Calculated properties

[HSE06 on r2SCAN geometries] amorphous gallium zinc oxide with an atomic Ga:Zn ratio of 1:2, O atom (bonded to 1 Ga and 3 Zn; to 1 Ga and 2 Zn without the defect; 3.36 Å from the defect) at an O vacancy holding one H (charge -1; as H on metal; the missing O was bonded to 1 Ga and 3 Zn; nearest metals Ga at 1.8 Å, Zn at 2.1 Å, Zn at 2.2 Å, Zn at 2.8 Å and Zn at 3.2 Å) (remark: such values missed their lab check; a learned potential made the glass; metals trap two of the electrons, and in HSE06 such forms are almost never as stable as charge +1): ¹⁷O C_Q = 4.55 MHz
[LAK on r2SCAN geometries] amorphous In2O3, O atom (bonded to 4 In; 3.67 Å from the defect) at interstitial H (charge +1; as a hydroxyl; nearest metals In at 2.6 Å, In at 2.6 Å, In at 2.6 Å, In at 2.7 Å and In at 2.8 Å) (remark: such values missed their lab check; a learned potential made the glass): ¹⁷O C_Q = -1.68 MHz